SiGe (F-43m) with Al on 1.56% of the Si sites (3.7×10²⁰ cm⁻³) (ordered alloy, periodic array of neutral dopants, at the undoped r2SCAN lattice, no spin-orbit coupling) was studied in TASK on r2SCAN geometries (remark: not checked against measurements), where its E_VBM − EF of the pure host at equal hole concentration with a homogeneous compensating background charge equals 0.213 eV. Nb-doped 2H-WSe₂ (P63/mmc) with 2% of W sites substituted (3.2×10²⁰ cm⁻³) (bulk layered crystal, periodic array of neutral dopants, at the undoped r2SCAN+rVV10 lattice, no spin-orbit coupling) was studied in LAK on r2SCAN+rVV10 geometries (remark: not checked against measurements; the sampled k-points may miss some valleys), where its height of the valence-band maximum (VBM) above the Fermi energy equals 0.186 eV and its depth of the Fermi level below the CBM equals 1.361 eV. SiGe (space group F-43m) doped with 2.2×10²⁰ cm⁻³ B occupying 0.926% of the Ge sublattice (ordered alloy, periodic array of neutral dopants, at the undoped r2SCAN lattice, no spin-orbit coupling) was studied in TASK on r2SCAN geometries (remark: not checked against measurements), where its E_VBM − EF of the pure host at equal hole concentration with a homogeneous compensating background charge equals 0.153 eV. SiGe (space group F-43m) doped with 7.3×10²⁰ cm⁻³ Tl occupying 3.12% of the Ge sublattice (ordered alloy, periodic array of neutral dopants, at the undoped r2SCAN lattice, no spin-orbit coupling) was studied in HSE06 on r2SCAN geometries (remark: not checked against measurements), where its E_VBM − EF of the pure host at equal hole concentration with a homogeneous compensating background charge equals 0.295 eV. InAs (space group F-43m) doped with 2.8×10²⁰ cm⁻³ Si occupying 1.56% of the As sublattice (periodic array of neutral dopants, at the undoped r2SCAN+rVV10 lattice, no spin-orbit coupling) was studied in r²SCAN (remark: not checked against measurements), where its E_VBM − EF of the pure host at equal hole concentration with a homogeneous compensating background charge equals 0.115 eV. Within TASK on r2SCAN geometries, 3C-SiC (F-43m) with B on 6.25% of the Si sites (3.0×10²¹ cm⁻³) (periodic array of neutral dopants, at the undoped r2SCAN lattice, no spin-orbit coupling) (remark: not checked against measurements) is found to have an E_VBM − EF of the pure host at equal hole concentration with a homogeneous compensating background charge of 0.273 eV. SiGe (space group F-43m) doped with 8.7×10²⁰ cm⁻³ In occupying 3.7% of the Si sublattice (ordered alloy, periodic array of neutral dopants, at the undoped r2SCAN lattice, no spin-orbit coupling) was studied in r²SCAN (remark: not checked against measurements; the Fermi level is uncertain), where its height of the valence-band maximum (VBM) above the Fermi energy equals 0.323 eV and its depth of the Fermi level below the CBM equals 0.909 eV. Within HSE06 on r2SCAN geometries, B-doped Ge (Fd-3m, 8.1×10²⁰ cm⁻³, 1.85 at.% substitutional B) (periodic array of neutral dopants, at the undoped r2SCAN lattice, no spin-orbit coupling, conduction band edge taken at L) (remark: not checked against measurements) is found to have a height of the valence-band maximum (VBM) above the Fermi energy of 0.361 eV and a depth of the Fermi level below the CBM of 1.050 eV. Within HSE06 on r2SCAN geometries, InP (space group F-43m) doped with 7.3×10²⁰ cm⁻³ C occupying 3.7% of the P sublattice (periodic array of neutral dopants, at the undoped r2SCAN+rVV10 lattice, no spin-orbit coupling) (remark: not checked against measurements) is found to have a valence band maximum minus Fermi energy for the pristine crystal with an equal number of holes in the rigid-band picture of 0.204 eV and a Fermi-level DOS of the undoped crystal in the rigid-band approximation (RBA) at the same hole density p of 5.5e+21 per eV per cm³. Within TASK on r2SCAN geometries, InP (space group F-43m) doped with 6.1×10²⁰ cm⁻³ Cd occupying 3.12% of the In sublattice (periodic array of neutral dopants, at the undoped r2SCAN+rVV10 lattice, no spin-orbit coupling) (remark: not checked against measurements) is found to have a valence band maximum minus Fermi energy for the pristine crystal with an equal number of holes in the rigid-band picture of 0.183 eV and a Fermi-level DOS of the undoped crystal in the rigid-band approximation (RBA) at the same hole density p of 5.1e+21 per eV per cm³. InP (F-43m) with C on 6.25% of the P sites (1.2×10²¹ cm⁻³) (periodic array of neutral dopants, at the undoped r2SCAN+rVV10 lattice, no spin-orbit coupling) was studied in LAK on r2SCAN geometries (remark: not checked against measurements), where its E_VBM − EF of the pure host at equal hole concentration with a homogeneous compensating background charge equals 0.256 eV. Si (Fd-3m) with Ga on 1.56% of the Si sites (7.7×10²⁰ cm⁻³) (periodic array of neutral dopants, at the undoped r2SCAN lattice, no spin-orbit coupling) was studied in r²SCAN (remark: not checked against measurements), where its E_VBM − EF of the pure host at equal hole concentration with a homogeneous compensating background charge equals 0.257 eV.